Calculated properties

MoCr (Pm-3m)
functional: DFT-PBE
G: 112 GPa
E-modulus: 294 GPa

AcSCl (Pnma), (001) surface
functional: DD-RSH-CAM, with the vacuum from r²SCAN
depth of the valence band maximum below the vacuum level from DD-RSH-CAM: 6.24 eV
DD-RSH-CAM electron affinity: 1.36 eV

Rb2NiF6 (No. 225)
functional: DFT-PBE
net magnetization: 0.00 μB/atom

LuAgF4 (No. 140)
functional: DFT-r2SCAN
volume per atom: 13.9 Å³ per atom

Ca2NpN2 (P63/mmc)
functional: DFT-r2SCAN
remark: the magnetic order is undecided
largest local moment: 2.95 Bohr magnetons
volume magnetization μ0M: 0.42 T
magnitude of the spin polarization at the Fermi level: 52 %
energy of the lowest non-ferromagnetic order relative to the ferromagnetic state: 0.0 meV per magnetic atom

NbReOs2 (P4/mmm)
functional: DFT-r2SCAN
density: 18.13 g/cm^3
cohesive energy (E_coh): 7.59 eV per atom
total density of states (TDOS) at EF: 1.02 per eV per atom

LiTlGe2O6 (P-31c)
functional: DFT-HSE06
computed band gap Eg: 2.42 eV

MnTiO4 (No. 109)
functional: r²SCAN+U
density: 4.68 g/cm^3

TaO2F (P21/c)
functional: r²SCAN+rVV10
net magnetization: 0.00 μB/atom

ScCu5 (No. 216)
functional: DFT-r2SCAN
G: 48 GPa
E-modulus: 128 GPa

orthorhombic LaFeO3
functional: r²SCAN+U with spin-orbit coupling
magnetic canting angle θ: 0.42 degrees
canting-induced net magnetic moment per magnetic atom: 0.034 Bohr magnetons

EuGaSi (No. 187)
functional: DFT-r2SCAN
bulk elastic modulus: 65 GPa